1. orthorhombic Hg2MgSe3 (1 0 0) surface [Imm2, #44], 10.8 Å film: BEEF-vdW conduction band minimum below the vacuum level 4.8 eV
2. monoclinic ordered Sn0.6Si0.3Ge0.1 [Cm, #8]: DFT-r2SCAN enthalpy of mixing ΔH_mix from the Imm2 end members Sn3Si2 and Sn3Ge2 1.040 meV per atom
3. Fe2Ni7 [P-62m], neutral Ni-on-Fe antisite, 27-atom cell: DFT-PBEsol density of states within about 0.4 eV of the Fermi energy 1.154 states/eV per atom, spin polarisation of the electronic states near the Fermi level -54.03 %, net magnetic moment of the simulation cell (spin only) 26.9 μB, maximum local spin moment 2.717 μB
4. hexagonal Ti4GeC2P [P-6m2, #187], neutral native germanium interstitial (Ge_i), 32-atom cell, from the pure elements: PET-OMat-S (machine-learned potential) formation enthalpy 2.7 eV
5. trigonal ZnCdBeTe3 [P3m1, #156]: DFT-PBEsol electron band mass 0.11 mₑ
6. monoclinic Bi3SeS3 [P2_1/m, #11], antimony-for-selenium substitution (Sb_Se), 1 in 4: DFT-PBEsol density of states within about 0.4 eV of the Fermi energy 0.298 states/eV per atom
7. orthorhombic NiPtFe4 (1 1 0) surface [Pmmm, #47], 8.3 Å film: DFT-HSE06 magnetic moment per atom 2.3 μB per atom
8. monoclinic ordered Sc2Sn0.25Si0.25Ge0.5S [C2/m, #12]: MACE-MPA-0 (machine-learned potential) bulk modulus B 74 GPa
9. tetragonal Ni2Co4Ru (1 0 0) surface [I4mm, #107], 5.0 Å film: DFT-r2SCAN (remark: doubtful: the cells may differ in a second way, such as a distortion that only some of them made, so their differences needn't come from the stated change) density of states within about 0.2 eV of the Fermi energy 0.881 states/eV per atom, spin polarisation of the electronic states near the Fermi level -56.92 %, maximum local spin moment 2.099 μB
10. tetragonal BiTi2Hf2Sb (1 0 0) surface [I4mm, #107], 7.9 Å film: DFT-PBEsol surface energy 1.7 J/m2
11. rhombohedral AuBa2O2Cl [R-3m, #166]: TM calculated electronic band gap 2.2 eV
12. rhombohedral PdPt2Co (11-20) surface [R-3m, #166], 4.1 Å film: DFT-PBEsol nearest-neighbor distance averaged over all atoms 2.537 Å, distance between the top and bottom atomic planes of the slab 2.693 Å, shortest nearest-neighbor distance 2.237 Å
13. monoclinic FeSeS [P2_1/c, #14]: GW (G₀W₀@r²SCAN) calculated largest gap near E_F 1.417 eV, calculated energy gap between occupied and unoccupied states 1.417 eV
14. orthorhombic AlScSe2Te [Imm2, #44]: RPA@r²SCAN (remark: doubtful: it includes the strain energy of another functional's geometry) enthalpy of mixing ΔH_mix from the Immm end members Sc2Se2Te and Al2Se2Te 28.18 meV per atom
15. tetragonal Pd5Hf3 (1 1 0) surface [P4/mmm, #123], 9.6 Å film: DFT-r2SCAN WF 4.2 eV
16. orthorhombic GaZnScO4 [Imma, #74], cadmium-for-gallium substitution (Cd_Ga), 1 in 4: DFT-HSE06 (remark: doubtful: it includes the strain energy of another functional's geometry) substitution energy E_sub 4.6 eV
17. rhombohedral ordered Sc2CuGa0.5Al0.5 [R-3m, #166], silicon-for-aluminum substitution (Si_Al), 1 in 4: DFT-PBEsol density of states within about 0.4 eV of the Fermi energy 0.741 states/eV per atom
18. chalcopyrite CdSnAs2 [I-42d]: rev-vdW-DF2 shear modulus (VRH average) 21.18 GPa, modulus of elasticity (Hill average) 55.28 GPa, elastic tensor component C11 65.88 GPa, elastic tensor component C12 38.70 GPa, elastic tensor component C13 38.02 GPa, elastic tensor component C33 64.48 GPa [measured: Young's modulus 75 GPa]
19. rhombohedral FeLa2LiO6 [R-3, #148], radium-for-lanthanum substitution (Ra_La), 1 in 8: rev-vdW-DF2+U (remark: not the ground state; doubtful: the moment doesn't fit the electron count, so bands are partly filled on this k-mesh) net magnetic moment of the simulation cell (spin only) 12.43 μB, maximum local spin moment 2.982 μB
20. rhombohedral Al6AsP5 [R3, #146]: PET-MAD-S 1.6+D3(BJ) (machine-learned potential) elastic tensor component C44 38.52 GPa, highest zone-center phonon frequency of the computed cell 442.5 1/cm, Poisson's ratio ν_H in the Hill approximation 0.258, Vickers hardness (empirical model) 7.122 GPa, polycrystalline longitudinal elastic wave velocity v_l 7.424 km/s, aggregate shear-wave velocity V_S 4.240 km/s
21. TiV2C2 [R-3m]: DFT-PBEsol elastic tensor component C33 469.6 GPa, elastic tensor component C44 113.6 GPa, Poisson's ratio ν_H in the Hill approximation 0.253, polycrystalline longitudinal elastic wave velocity v_l 8.757 km/s, aggregate shear-wave velocity V_S 5.034 km/s, Debye temperature (elastic) 763.8 K
22. tetragonal CuTiZr [P4/nmm, #129]: DFT-r2SCAN lattice parameter a 3.076 Å, c 10.87 Å
23. monoclinic TlAlF4 (thallium tetrafluoroaluminate) [C2/c, #15], neutral missing fluorine atom (V_F) (2-fold site), 24-atom cell: DFT (LDA) calculated largest gap near E_F 3.192 eV, calculated energy gap between occupied and unoccupied states 0.000 eV
24. tetragonal GaZn3Sr [I4mm, #107]: DFT-PBEsol density of states within about 0.4 eV of the Fermi energy 0.440 states/eV per atom
25. tetragonal GaZn3Au4Ba2 [P-4m2, #115], neutral gold antisite on the zinc site (Au_Zn) (5-fold site), 30-atom cell: HSEsol density of states within about 0.4 eV of the Fermi energy 0.378 states/eV per atom
26. LiLa2ReO6 [P21/c], neutral Li-on-La antisite, 40-atom cell, from the pure elements: DFT-HSE06 (remark: doubtful: it includes the strain energy of another functional's geometry) formation enthalpy 4.3 eV
27. tetragonal PdNbTa (1 0 0) surface [P4/nmm, #129], 4.9 Å film: HSEsol+SOC (remark: doubtful: it includes the strain energy of another functional's geometry) surface energy 2.8 J/m2
28. rhombohedral CuRbCs4Sb2 [R-3m, #166]: DFT-HSE06 mass density 4.268 g/cm^3, nearest-neighbor distance averaged over all atoms 3.370 Å, lattice parameter a 6.479 Å, c 29.67 Å, average bond length from Cs to its 8 closest atoms 3.985 Å, average bond length from Rb to its 8 closest atoms 4.042 Å
29. YRh2Sn [P4/mmm], Pb substituting for Sn, 1 in 8: DFT-HSE06 substitution energy E_sub 0.8 eV
30. Fe13Si2 [C2/m]: HSEsol density of states within about 0.4 eV of the Fermi energy 0.327 states/eV per atom, spin polarisation of the electronic states near the Fermi level -26.35 %, maximum local spin moment 2.909 μB
31. Ti2RuNiGe2 [Pmn21], In substituting for Ge (next to 1 Ni, 3 Ru and 5 Ti), 1 in 8: DFT-r2SCAN density of states within about 0.4 eV of the Fermi energy 0.652 states/eV per atom
32. tetragonal Mo2W5Nb [I4/mmm, #139], titanium-for-niobium substitution (Ti_Nb), 1 in 4: r²SCAN+rVV10 density of states within about 0.4 eV of the Fermi energy 0.412 states/eV per atom